{"compound": "rhombohedral scandium gallium oxide ScGaO3", "space_group": "R32, rhombohedral", "method": "PBEsol", "formation energy per atom [eV atom⁻¹]": -2.8}
{"compound": "tetragonal barium titanium tin oxide Ba2TiSnO6", "space_group": "P4/mmm, tetragonal", "method": "PBE", "formation energy per atom [eV atom⁻¹]": -2.6}
{"compound": "tetragonal N2 O1 Ti2", "space_group": "I4/mmm, tetragonal", "method": "PBE", "formation energy per atom [eV atom⁻¹]": -1.9}
{"compound": "hexagonal C1 Ca2 P2 Y2", "space_group": "P-6m2, hexagonal", "method": "AM05", "remark": "doubtful: it includes the strain energy of another functional's geometry", "formation energy per atom [eV atom⁻¹]": -0.6}
{"compound": "tetragonal ordered In0.625Sc0.375N", "space_group": "P-42m, tetragonal", "method": "LDA", "remark": "doubtful: it includes the strain energy of another functional's geometry", "formation energy per atom [eV atom⁻¹]": -1.0}
{"compound": "8H-ZnS", "method": "PBE", "formation energy per atom [eV atom⁻¹]": -0.8, "experiment": "ZnS (phase not stated): formation enthalpy = -1.05 eV/atom (298 K)"}
{"compound": "orthorhombic vanadium iridium carbide V2IrC2", "space_group": "Cmcm, orthorhombic", "method": "PBE", "formation energy per atom [eV atom⁻¹]": 0.0}
{"compound": "hexagonal copper oxide CuO", "space_group": "P6_3mc, hexagonal", "method": "SevenNet-0 (machine-learned potential)", "remark": "doubtful: it includes the strain energy of another functional's geometry", "formation energy per atom [eV atom⁻¹]": -0.5, "experiment": "CuO (C2/c): formation enthalpy = -0.803 eV/atom (298 K, rounded value given as exercise data)"}
{"compound": "orthorhombic dysprosium iron rhodium carbide Dy5Fe2Rh12C10", "space_group": "Fmmm, orthorhombic", "method": "PBE", "formation energy per atom [eV atom⁻¹]": 0.0}
{"compound": "tetragonal potassium lanthanum ruthenium oxide KLaRu2O6", "space_group": "P4/mmm, tetragonal", "method": "vdW-DF-cx", "remark": "doubtful: it includes the strain energy of another functional's geometry", "formation energy per atom [eV atom⁻¹]": -2.0}
{"compound": "orthorhombic barium iron niobium oxide Ba2FeNbO6", "space_group": "Amm2, orthorhombic", "method": "PBEsol", "remark": "doubtful: it includes the strain energy of another functional's geometry", "formation energy per atom [eV atom⁻¹]": -2.6}
{"compound": "Be4TeSe7", "space_group": "F-43m", "method": "r²SCAN", "formation energy per atom [eV atom⁻¹]": -0.4}